1. bare monoclinic-phase HfO2 (-111) substrate, Cl atom (in Cl3Si; bonded to Si, and to Hf of the surface; one of 2 alike) of reacted SiCl4 (split into Cl3Si (on Hf and O) and Cl (on Hf)), adsorption density 0.76 nm⁻²: r2SCAN ΔSCF on r2SCAN+rVV10 geometries (remark: not checked against measurements; other products may be lower) core-level Cl 2p3/2 binding-energy shift (relative to Cl bonded to Si in gaseous SiCl4) -0.94 eV, initial-state part of the Cl 2p3/2 shift (relative to Cl bonded to Si in gaseous SiCl4) 0.37 eV, final-state (screening) part of the Cl 2p3/2 shift (relative to Cl bonded to Si in gaseous SiCl4) -1.31 eV
2. water-solvated [TaF4(OH)(H2O)] complex, octahedral structure, 2S + 1 = 1: B3LYP-D4/C-PCM with no outer waters O-H bond length of the most positive H 0.973 Å, zero-point energy 117.1 kJ/mol, coordination number of Ta 6
3. amorphous oxide with a metal composition of In:Ga:Zn = 1:1:4, O atom (bonded to 3 In and 1 Ga; 2.67 Å from the defect) at an O vacancy (charge 0; the missing O was bonded to 1 In, 1 Ga and 1 Zn; nearest metals In at 1.9 Å, Zn at 2.0 Å, Ga at 2.0 Å, Zn at 3.2 Å and Zn at 3.3 Å): HSE06 on r2SCAN geometries (remark: such values missed their lab check; a learned potential made the glass; it may ionize in a larger cell) quadrupole coupling C_Q of ¹⁷O -3.49 MHz
4. Br in place of one Si atom 4.9 Å below the Ni/Si-terminated NiSi(111) surface, axes b < a < c: rev-vdW-DF2 (remark: this method missed its lab check on pure metals) substitution energy (Br taken from gaseous HBr minus ½ H2, Si returned to solid Si) 3.02 eV